Computed values

MoOI* → MoO* + I* on the Mo/Si-terminated (110) surface of tetragonal MoSi₂; RPBE//rev-vdW-DF2 (remark: this method puts whole depositions too far uphill); ΔE_rxn (species adsorbed separately) 1.14 eV
O-terminated TiN(111) with 1 ML O on the sites of the next N layer and H on 1/3 of the O atoms, reaction O-H* + Si(nPr)(OMe)3 → O-Si(nPr)(OMe)2* + MeOH (Si(nPr)(OMe)3 = trimethoxy(propyl)silane), 0.93 nm² periodic slab model; RPBE//r2SCAN+rVV10 (remark: not checked against measurements); E(adsorbed products) − E(separated reactants) 0.41 eV; energy of the separated products relative to the separated reactants 0.47 eV; desorption energy of the gaseous by-product 0.06 eV
surface reaction Ta(NH₂)Br₂* → TaBr₂* + NH₂* on the N termination of ε-phase TaN(10-11); r2SCAN+rVV10//rev-vdW-DF2 (remark: this method puts whole depositions too far uphill); ΔE_rxn (species adsorbed separately) -0.27 eV
reaction SiClF(a) → SiF(a) + Cl(a) on IrSi(011), Si termination, b < a < c axis convention; RPBE//rev-vdW-DF2 (remark: not checked against measurements); ΔE_rxn (species adsorbed separately) -0.12 eV
OH-terminated amorphous SiO₂ (4.1 OH nm⁻²), reaction O-H* + Ru(EtCp)2 → O-Ru(EtCp)* + EtCpH (Ru(EtCp)2 = bis(ethylcyclopentadienyl)ruthenium) at a full inhibitor layer of (3-aminopropyl)triethoxysilane (bound by APTES + H* → SiC7H18NO2* + C2H6O; 1.4 per nm²), 1.45 nm² periodic slab model; optB88-vdW//r2SCAN+rVV10 (remark: not checked against measurements; one patch of a glass that a learned potential made; the separated products may be too high; the slab has a lower form); energy of the separated products relative to the separated reactants 1.55 eV
bare C54-TiSi2(001), reaction MoO2Cl2 → MoO2Cl2* (between the inhibitors) at a full inhibitor layer of pyridine (bound by pyridine → C5H4N* + H*; 3.8 per nm²), 1.57 nm² cell; rev-vdW-DF2//r2SCAN+rVV10 (remark: not checked against measurements; the slab has a lower form); E(adsorbed products) − E(separated reactants) -1.86 eV
amorphous Si₃N₄ surface with 4.3 NH₂ nm⁻² and 4.3 NH nm⁻², reaction [C2H3O2]* + WF6 → F* + [C2H3O2]WF5 at a full inhibitor layer of acetic acid (bound by AcOH + NH2* → C2H3O2* + NH3; 4.3 per nm²), 1.16 nm² periodic slab model; HSE06-D3(BJ)//r2SCAN+rVV10 (remark: not checked against measurements; its edge-sharing tetrahedra may be unusually reactive; one patch of a glass that a learned potential made; the by-product is still bonded; the slab has a lower form); reaction energy from separated reactants to an intermediate with the byproduct still bound 0.97 eV
Ru(10-15): cyclo[C(CHCH₂)CCHCHCH]* → cyclo[C(CHCH₂)CCCHCH]* + H*; r2SCAN+rVV10//rev-vdW-DF2 (remark: not checked against measurements); ΔE_rxn (species adsorbed separately) 0.08 eV
Si(111), with one Cl on each top Si atom, etch step (*Si)2SiCl2 + H(g) → (*Si)SiHCl2 + *Si• (H• breaking the Si-Si back bond; once the site has reacted with 1 Cl2), 1.15 nm² cell; HSE06-D3(BJ)//r2SCAN+rVV10 (remark: not checked against measurements; an adsorbed atom starts beneath the surface; includes the strain of a crowded layer; other bonds change too); energy of the product relative to the separated reactants -2.07 eV
dissociation of adsorbed SiCl₃ into adsorbed SiCl₂ and Cl on Rh(111); optB88-vdW//rev-vdW-DF2 (remark: not checked against measurements); ΔE_rxn (species adsorbed separately) -0.64 eV
the reaction AlHI2* → AlI2* + H* on Al/Sc-terminated Al3Sc(111); rev-vdW-DF2 (remark: this method puts whole depositions too far uphill); ΔE_rxn (species adsorbed separately) -0.15 eV
Al₂O₃ (amorphous), reaction Al-O + NH3 → Al-NH2 + H-O of one molecule with one Al-O bond, attack at the Al of one AlO5 unit, on a typical 1.91 Å bond whose leaving O is shared by 4 Al at 91°, 92° and 156° to it; PBE0-D3(BJ) on r2SCAN+rVV10 geometries (remark: the same calculation in r2SCAN+rVV10 missed its lab check on reaction energies; a learned potential made the glass; other bonds change too; the search is unsure in glasses with a metal; the attacked bond doesn't fully break); ΔE_rxn (vs. free molecule + empty glass, negative = favourable) 2.00 eV